First-principles data

## In2BiSbS2 in Cm, ε_[010] = -3%, uniaxial
HSE06+D3(BJ) results
lowest optical phonon frequency at Γ (imaginary shown as negative): 45.44 cm^-1

## CdNS3 in R-3
rVV10 results
single-crystal elastic constant C33: 43.48 GPa
single-crystal elastic constant C44: 8.42 GPa
maximum phonon frequency at Γ (simulation cell): 728.7 cm^-1
Poisson's ratio (Voigt–Reuss–Hill average): 0.333

## Rh10SnPb in C2/m, under uniaxial strain of +2% in the [100] direction, other dimensions fixed
PET-OMat-S (machine-learned potential) results
lowest optical phonon frequency at Γ (imaginary shown as negative): 69.75 cm^-1

## La2AuSi in Pmmm
HSE results
formation energy from the elements: -0.70 eV/atom

## ordered In0.75Al0.25P0.75As0.25 in Amm2, (010)-plane biaxial strain: +2.4%, cell clamped out of plane
r2SCAN+D3(BJ)-ATM results
E(ε) − E(0): 14.58 meV per atom
⟨σ∥⟩ (tension positive): 3.743 GPa

## ScZrTi2P2 in I4mm
LAK results
density of states within about 0.2 eV of the Fermi energy: 0.640 states/eV per atom

## ordered Ga0.5Al0.5As in Pmm2
r²SCAN results
remark: without LO-TO splitting
highest-frequency Γ mode without LO–TO splitting: 377 cm^-1

## Li2Cu2SeTe in P-6m2
AM05 results
remark: doubtful: it includes the strain energy of another functional's geometry
formation energy from the elements: -0.46 eV/atom

## ordered ZnS0.4Se0.2Te0.4 in Cm, (001)-plane biaxial strain: +2%, cell clamped out of plane
DD-r2SCANH+SOC results
calculated minimum direct energy gap: 2.106 eV

## Ti4Cr in I4/m, +3% biaxial strain in the (001) plane
CHGNet 0.3.0 (machine-learned potential) results
cell volume per atom: 16.2 Å^3/atom

## ordered Zr0.25Ti0.75S2 in R-3m, P = 1.5 GPa
GFN1-xTB (tight binding) results
remark: without LO-TO splitting
highest-frequency Γ mode without LO–TO splitting: 355 cm^-1

## Be2Hg4TeSe5 in Cm
HSE results
calculated density: 7.312 g/cc
mean NN distance: 2.393 angstrom
a: 7.229 angstrom
cell length b: 12.36 angstrom
unit-cell parameter c: 6.827 angstrom
angle β between the conventional lattice vectors a and c: 90.61 degrees

## Y3RuZn2 in P4/mmm
optB88-vdW results
density of states within about 0.2 eV of the Fermi energy: 0.816 states/eV per atom

## HfZr4S3Se7 in P3m1
rVV10 results
Hill shear modulus: 23.00 GPa
E_VRH: 57.06 GPa
single-crystal elastic constant C11: 114.4 GPa
single-crystal elastic constant C12: 25.27 GPa
single-crystal elastic constant C13: 11.62 GPa

## BaCrNiAs2 in I-4m2, at 4 GPa
HSE results
remark: doubtful
density of states within about 0.2 eV of the Fermi energy: 0.178 states/eV per atom
near-EF spin polarization: 99.99 %
maximum site-projected spin moment: 3.253 μB

## pyrite-type SnN2
GLLB-SC results
calculated E_gap: 2.07 eV

## LuHAt2 in P63/mmc, P = 1 GPa
HSE06+D3 results
calculated minimum direct energy gap: 3.521 eV

## AlLaZnIn2 in I-4m2
OFR2 results
density of states within about 0.2 eV of the Fermi energy: 0.327 states/eV per atom

## Sr2Ca2SbBiO in I4mm, ε_[001] = -1%, uniaxial
DD-r2SCANH results
calculated minimum direct energy gap: 1.877 eV

## Zr3CuAu2Ga3Sn3 in P-1
GGA-PBEsol results
longitudinal acoustic velocity (polycrystalline average): 4.255 km/s
polycrystalline transverse sound velocity: 2.130 km/s
Debye temperature ΘD from the average sound velocity: 269.6 K

## KNaZnTe2 in I-4m2
vdW-DF3-opt1 results
Debye temperature ΘD from the average sound velocity: 150.2 K

## HfZr2Ti3Al6 in C2/m
GGA-PBEsol results
cell volume per atom: 17.2 Å^3/atom

## BaTiAs2O8 in P-3
r²SCAN results
formation energy from the elements: -2.28 eV/atom

## MgZnGeS4 in I-4, -2.4% uniaxial strain along [110]
optB88-vdW results
cell volume per atom: 21.7 Å^3/atom